C6La (No. 191) by r²SCAN => net magnetic moment 0.00 μB/atom
Ge2Li3MgPd2 (No. 115) by r²SCAN => calculated band gap 0.00 eV
BiF6Li3 (No. 225) by HSE06 => calculated band gap 5.73 eV
NaScSe3Zn (No. 160) by at 0 K, r2SCAN => largest clamped Pockels coefficient r 0.98 pm/V, largest clamped n³r 16.5 pm/V, largest clamped n³r over the permittivity along the field 1.25 pm/V
CuIrSbSn (No. 156) by r²SCAN => shear modulus 40.1 GPa, Young's modulus 108 GPa
Ca2Pt2Si (No. 43) by r²SCAN => net magnetic moment 0.00 μB/atom
K2Pb2Se3 (R3) by HSE06 => calculated band gap 2.03 eV
Cu4Li3S4 (No. 10) by r2SCAN+rVV10 => least plasma energy over polarisations 0.76 eV, share of sunlight that a flat surface absorbs 71 %, plasmonic quality −ε1/ε2 at 633 nm 0.00, reflectance at 633 nm 19 %